Simulation summary

* SnCl3 (R-3), window: 150 450: r2SCAN meta-GGA strongest Raman line between 150 and 450 cm⁻¹ 298 cm⁻¹, scattering efficiency of the strongest Raman line between 150 and 450 cm⁻¹ 2300.9 10⁻⁹ per cm and steradian, scattering efficiency of all the Raman lines between 150 and 450 cm⁻¹, longitudinal ones aside 3654.1 10⁻⁹ per cm and steradian, share of the strongest Raman line between 150 and 450 cm⁻¹ in the area of all above 50 cm⁻¹, longitudinal ones aside 54 %, highest vibration at Γ, without the longitudinal shift 298 cm⁻¹
* SbPI6 (R3), window: 150 450: r²SCAN+rVV10 strongest Raman line between 150 and 450 cm⁻¹ 156 cm⁻¹, scattering efficiency of the strongest Raman line between 150 and 450 cm⁻¹ 9430.0 10⁻⁹ per cm and steradian, scattering efficiency of all the Raman lines between 150 and 450 cm⁻¹, longitudinal ones aside 17929.4 10⁻⁹ per cm and steradian, share of the strongest Raman line between 150 and 450 cm⁻¹ in the spectrum's area 30 %, highest vibration at the zone centre, without the longitudinal shift 255 cm⁻¹